r2SCAN ΔSCF on r2SCAN+rVV10 geometries run on bare, unpassivated NiSi(010) (space group No. 62, Pnma setting, b shortest), surface Ni atom (bonded to 6 Si, and to Ti of the adsorbate; 1.5 Å below the adsorbate-free surface's top heavy atom; one of 2 alike) beside intact adsorbed TiI4, coverage 0.89 per nm² (remark: its lab check passed, but had no case like this; the thin slab distorts; the surface is metastable, as it has a lower form; partly dissociated, with a bond stretched by over 18%; at best metastable, as a reacted form is lower) finished: Ni 2p3/2 BE shift from the substrate signal = -0.43 eV, Ni 2p3/2 CLS in the initial-state approximation, relative to the substrate peak = -0.38 eV, ΔBE_final(Ni 2p3/2) vs. substrate peak = -0.05 eV